compound, case, functional, remark, "ΔE_ads, reactive, from the gas phase (exothermic < 0) [eV]"
WCl6 on Ru(0001) bearing a (2×2) quarter layer of O at hcp sites, "coverage 0.99 per nm², reacted: split into WCl4 (on O and Ru) and 2 × Cl (on Ru), 2 W-Cl bonds opened", vdW-DF2, not checked against measurements, -3.74
HBr on hydroxylated wz-ZnO(0001) with 5.6 nm⁻² bridging OH, "coverage 0.92 per nm², reacted: split into Br (on Zn) and H (on O), 1 Br-H bond opened", rev-vdW-DF2//r²SCAN+rVV10, not checked against measurements; the slab has an unscreened polarization field; other products may be lower, -2.39
"ClF3 adsorbed on bare NiSi(010), in the setting Pnma, whose b is the shortest axis", "coverage 0.89 per nm², reacted: split into Cl (on Si) and 3 × F (on Si), 3 Cl-F bonds opened", vdW-DF2, "not checked against measurements; the thin slab distorts; the surface is metastable, as it has a lower form", -12.81
"HBr adsorbed on hydroxylated β-Ga2O3(010), with 5.8 terminal OH and 5.8 bridging OH per nm²", "coverage 0.73 per nm², reacted: split into Br (on Ga) and H (on O), 1 Br-H bond opened", r²SCAN+rVV10, not checked against measurements; other products may be lower, -1.54
"SiHCl3 adsorbed on Si(100)-(2×1), with one F on each dimer atom", "coverage 0.85 per nm², reacted: split into SiHFCl2 (with F from the surface, unbound) and Cl (on Si), 1 Si-Cl bond opened", HSE06-D3//r²SCAN+rVV10, not checked against measurements; other products may be lower, -0.77
SiH(NMe2)3 adsorbed on amorphous InGaZnO4 with 6.9 OH per nm², "coverage 0.86 per nm², reacted: split into SiC6H18N3 (on O) and H (on Ga), 1 Si-H bond opened", rev-vdW-DF2//r²SCAN+rVV10, "not checked against measurements; one small patch, and a learned potential made the glass; the surface is metastable, as it has a lower form; other products may be lower", -1.98
"ZrCl4 adsorbed on dried amorphous SiO2, with strained, exposed Si and 1.4 free OH per nm²", "coverage 0.69 per nm², reacted: split into ZrCl3 (on O) and Cl (on Si), 1 Zr-Cl bond opened", rev-vdW-DF2//r²SCAN+rVV10, "the same calculation in r2SCAN+rVV10 missed its lab check; one small patch, and a learned potential made the glass; the surface is metastable, as it has a lower form; other products may be lower", -2.59
O3 adsorbed on H-terminated Ge(100)-(2×1) with one H per dimer atom, "coverage 0.78 per nm², reacted: O3H (with H from the surface, on Ge)", rev-vdW-DF2//r²SCAN+rVV10, not checked against measurements; other products may be lower, -2.55
"Ta(NMe2)5 adsorbed on hydroxylated anatase TiO2(001), with 4.7 terminal OH per nm²", "coverage 0.78 per nm², reacted: TaC10H31N5 (with H from the surface, on O)", RPBE-D3//r²SCAN+rVV10, not checked against measurements; the real surface's reconstruction is left out; other products may be lower, -1.90
HF adsorbate on a clean TaC(100) substrate, "coverage 0.78 per nm², reacted: split into F (on Ta) and H (on Ta), 1 F-H bond opened", vdW-DF2, the same calculation in r2SCAN+rVV10 missed its lab check; other products may be lower, -2.00
"AlEt3 adsorbed on bare TiN(111), ending in Ti", "coverage 1.08 per nm², reacted: split into AlC2H5 (on Ti), C2H2 (on Ti), 4 × H (on Ti) and C2H4 (on Ti), 2 Al-C and 4 C-H bonds opened", vdW-DF2, "the same calculation in r2SCAN+rVV10 missed its lab check; counts from the monomer, though the vapour can be largely dimers; other products may be lower", -7.40
SiCl4 adsorbed on bare Co(0001), "coverage 1.19 per nm², reacted: split into SiCl2 (on Co) and 2 × Cl (on Co), 2 Si-Cl bonds opened", r²SCAN+rVV10, this method missed its lab check; other products may be lower, -2.73
hexafluorobutadiene adsorbed on amorphous Si3N4 with 4.3 NH2 and 4.3 NH per nm², "coverage 0.86 per nm², reacted: split into C4F5 (on N) and F (on Si), 1 C-F bond opened", RPBE-D3//r²SCAN+rVV10, "not checked against measurements; one small patch, and a learned potential made the glass; the surface is metastable, as it has a lower form; other products may be lower", -2.33
ZnEt2 adsorbed on bare Cu2O(111), "coverage 0.81 per nm², reacted: split into ZnC2H5 (on Cu and O) and C2H5O (with O from the surface, unbound), 1 Zn-C bond opened", rev-vdW-DF2//r²SCAN+rVV10, not checked against measurements; other products may be lower, -2.24
acetylacetone (enol) adsorbed on bare monoclinic ZrO2(-111), "coverage 0.75 per nm², reacted: split into C5H7O2 (on Zr) and H (on O), 1 O-H bond opened", ωB97M-V//r²SCAN+rVV10, other products may be lower, -2.88
Co(CO)3(NO) adsorbate on a clean RuAl(110) substrate, "coverage 1.00 per nm², reacted: split into CoC2NO3 (on Al and Ru) and CO (on Ru), 1 Co-C bond opened", r²SCAN+rVV10, this method missed its lab check; other products may be lower, -4.69